Simulation summary

| Crystal | Symmetry | System | Method | Remark | Result |
|---|---|---|---|---|---|
| hydroxylated monoclinic-phase HfO2 (-111), OH site density 2.3 per nm² terminal plus 2.3 per nm² bridging | - | reaction O-H* + O-Hf(OMe)3* → (O)2Hf(OMe)2* + MeOH (later ligand exchange; following O-H* + Hf(OMe)4 → O-Hf(OMe)3* + MeOH; the grafted Hf is bonded to two O of the surface), 1.31 nm² surface cell | transition-state theory on r2SCAN+rVV10 | this method missed its lab check on barriers; the products lie above the transition state | log10 of the rate constant of crossing the barrier in s⁻¹ (100 °C) -11.7; log10 of the rate constant of crossing the barrier in s⁻¹ (200 °C) -6.7; log10 of the rate constant of crossing the barrier in s⁻¹ (300 °C) -3.5; log10 of the rate constant of crossing the barrier in s⁻¹ (400 °C) -1.2 |
| single MoS2 layer (BcB) between a lower WS2 layer (AbA) and an upper WS2 layer (CbC) | - | bottom-up stacking notation, uppercase anions, strained into a commensurate 1×1 cell | DFT-LDA | not checked against measurements | computed band gap 1.03 eV |
| gas-phase ion-pair formation e⁻ + GaCpMe2 → GaMe2⁺ + Cp⁻ + e⁻ | - | - | ωB97M-V//ωB97X-D3(BJ) | not checked against measurements | thermochemical threshold energy at 0 K 7.02 eV |
| La2Sn5 | No. 65 | DFT-r2SCAN optimised structure, a_0 < c_0 < b_0 | r2SCAN+SOC | - | product ρλ of resistivity and mean free path (constant mean free path, along a) 24.5 ×10⁻¹⁶ Ω m²; product ρλ of resistivity and mean free path (constant mean free path, along b) 50.0 ×10⁻¹⁶ Ω m²; product ρλ of resistivity and mean free path (constant mean free path, along c) 27.2 ×10⁻¹⁶ Ω m²; product ρλ of resistivity and mean free path (constant mean free path, from the conductivity's mean over directions) 30.7 ×10⁻¹⁶ Ω m² |